{"compound": "α-Al2O3(0001) (hydroxylated, bridging OH: 15.3 nm⁻²)", "system": "band of the O-H stretch of hydrogen-bonded OH bonded to two Al (one mode per cell) at the reacting site after the step O-H* + SiH3(NSi2H6) → O-SiH3* + disilazane, lateral cell size 1.4 nm²", "method": "r²SCAN+rVV10", "remark": "not checked against measurements; the product may have lower forms", "per-cell infrared absorption intensity for light polarized normal to the surface [km/mol]": 52}
{"compound": "OH-functionalized amorphous SiO2 (4.1 groups/nm²)", "system": "reaction O-H* + O-SnMe3* → (O)2SnMe2* + CH4 (later ligand exchange; following O-H* + SnMe4 → O-SnMe3* + CH4; the grafted Sn is bonded to one O of the surface), periodic cell with a 1.45 nm² cross section", "method": "r²SCAN+rVV10", "remark": "may be largely strain; one patch of a glass that a learned potential made", "zero-point vibrational energy correction to the reaction energy with the products separated [eV]": -0.03}
{"compound": "bond-breaking step N2H4* → NH2NH* + H* on fluorine-precovered iridium (211), 12.8 F nm⁻²", "system": "simulation cell of 1.09 nm² in the surface plane", "method": "RPBE//rev-vdW-DF2", "remark": "not checked against measurements; the layer rearranges into a higher form than its reference, and a lower one may exist", "energy of reaction with all species adsorbed separately [eV]": 0.75}
{"compound": "gaseous Co(CO)2(NO)(PH3)", "system": "name: dicarbonyl(nitrosyl)(phosphine)cobalt", "method": "CCSD(T)//ωB97X-D3(BJ)", "remark": "not checked against measurements; spin-contaminated", "vertical EA [eV]": 0.27}
{"compound": "COOH on Ru(0001) with 1.3 chd nm⁻² preadsorbed", "system": "1.59 nm² cell, chd: 1,3-cyclohexadiene", "method": "RPBE//rev-vdW-DF2", "remark": "the same calculation in rev-vdW-DF2 missed its lab check on clean surfaces; the search may have missed a lower arrangement of the layer", "ΔE_form with H2O, CH4 and H2 gases as the energy reference [eV]": 2.01}
{"compound": "monoclinic HfO2", "space_group": "P21/c", "system": "C on O's site next to Si on Hf's site, on the O site with 3 Hf neighbours at a mean 2.08 Å, net spin 1 μB at charge +3 and 0 μB at charge +2", "method": "DD-r²SCAN + one-dimensional multiphonon theory with HSE06 coupling", "remark": "it has rearranged away from the named sites; other routes probably dominate; such values missed their lab check badly, and real capture can be far faster", "direct NMP electron capture cross section, 300 K, charge state +3 [cm²]": 6.6e-21}
{"compound": "pristine Rh(111)", "system": "band of the in-plane vibration of H bonded to three Rh (the lower in wavenumber of 2 such; one mode per cell) at the reacting site after the step SiH2Cl* → SiH2* + Cl* (earlier: SiH2Cl2 dissociates at its bond to Cl), lateral cell size 1.0 nm²", "method": "r²SCAN+rVV10", "remark": "not checked against measurements; the product may have lower forms", "per-cell infrared absorption intensity for light polarized normal to the surface [km/mol]": 0.0}
{"compound": "vanadium nitride", "space_group": "No. 187", "system": "vacancy-assisted Mo migration, on the V sublattice, in a pair with one V vacancy", "method": "PBEsol on r²SCAN geometries", "remark": "the same calculation in r2SCAN missed its lab check", "activation energy of diffusion at a fixed vacancy concentration [eV]": 2.64}
{"compound": "HZO", "space_group": "No. 7", "system": "C-La pair (C_O–La_Zr), ordered phase of the alloy, minimum-energy defect configuration at each q", "method": "DD-r²SCAN", "remark": "not checked against measurements", "relaxation volume in charge state -1 with the Fermi level at the valence band maximum [Å3]": 16.5, "relaxation volume in charge state -1 with the Fermi level at the conduction band minimum [Å3]": 14.3, "dE_f/dε_∥ ((001) biaxial strain, tension positive, charge state -1, E_F = E_VBM) [meV/%]": -214, "formation energy change per unit tensile strain under [100] uniaxial stress, q = -1, E_F at the valence band maximum [meV/%]": -94}
{"compound": "[Fe(H3SiO4)(OH)(H2O)4]⁰(aq)", "system": "octahedral, quintet, ligand bound by 1 O, protonated at O ×3; ligand, in any protonation state: silicate", "method": "ωB97M-V/SMD//B3LYP-D4 with no outer waters", "highest occupied orbital eigenvalue ε_H [eV]": -8.014, "LUMO energy (may be a diffuse state) [eV]": 0.481, "solvation free energy (continuum model) [kJ/mol]": -225.3, "μ [D]": 16.22}
{"compound": "amorphous oxide with a metal composition of In:Ga:Zn = 3:2:1", "system": "O atom (bonded to 2 In and 1 Zn; 3.15 Å from the defect) at an O vacancy holding two H (charge 0; as two H on metals; the missing O was bonded to 1 In and 2 Ga; nearest metals Ga at 2.1 Å, In at 2.1 Å, Ga at 2.4 Å, Ga at 3.2 Å and In at 3.7 Å)", "method": "r2SCAN", "remark": "not checked against measurements; a learned potential made the glass; with the core hole its sign may differ", "initial-state O 1s core-level binding energy shift relative to the O average in the defect-free film [eV]": -0.41, "O 1s binding energy shift without final-state effects, relative to the same atom in the absence of the defect [eV]": 0.11}
{"compound": "ZrSSe-on-ZrSe2 bilayer with the ZrSSe layer ordered Se-Zr-S upward, in the intermediate stacking midway between AbC AbC and AbC BcA", "system": "stacking listed bottom to top, anions in uppercase, layers strained to a common in-plane lattice constant", "method": "LDA", "remark": "not checked against measurements; rough, as the gap is nearly or fully closed", "bilayer energy minus that of the AbC AbC stacking sequence [meV per unit cell]": 45.53, "perpendicular distance between facing atomic planes of neighbouring layers [Å]": 3.006, "out-of-plane potential difference (top minus bottom, in vacuum) [mV]": 73.7}
{"compound": "step in which adsorbed MoO2I2 and adsorbed Si react to give adsorbed MoO2I and adsorbed SiI on Mo(111)", "method": "RPBE//rev-vdW-DF2", "remark": "a bond is so stretched that an adsorbate may be little more than its pieces; no saddle, and the path may rise further; a reactant or product has no intact minimum", "top of the proposed energy profile, referenced to the individually adsorbed reactants [eV]": 1.06}
{"compound": "hydrogen interstitial (H_i) in a-In-Ga-Sn-O with In:Ga:Sn = 4:1:1", "system": "simulation cell of 155 atoms, sample ID 3", "method": "r²SCAN + transition-state theory", "remark": "a learned potential made the glass; the activation energy is too high, to judge by measurements on In-Ga-Zn oxides; the highest saddle's energy is only estimated", "defect diffusivity at 100 °C in charge state +1, as log10(D in cm²/s)": -18.7, "defect diffusivity at 200 °C in charge state +1, as log10(D in cm²/s)": -15.2, "defect diffusivity at 300 °C in charge state +1, as log10(D in cm²/s)": -12.9, "defect diffusivity at 400 °C in charge state +1, as log10(D in cm²/s)": -11.3}
{"compound": "GaN", "space_group": "P63mc", "system": "ordered alloy with Ge on 1 of 8 Ga sites, wurtzite structure, neutral Ga7GeN8 cell of symmetry P3m1, in tension along [0001], other stresses relaxed", "method": "PBEsol", "true axial stress σ_t under 13.5% tensile strain [GPa]": 26.8, "true axial stress σ_t under 13.9% tensile strain [GPa]": 26.8, "true axial stress σ_t under 14.2% tensile strain [GPa]": 26.4, "true axial stress σ_t under 14.6% tensile strain [GPa]": 26.2, "true axial stress σ_t under 15% tensile strain [GPa]": 25.5}
{"compound": "aluminum nitride", "space_group": "No. 216", "system": "fully relaxed (111)[-1-12] shear deformation", "method": "PBEsol", "remark": "not checked against measurements; in r2SCAN an instability sets in before the peak", "γ_eng at τ_peak [%]": 35}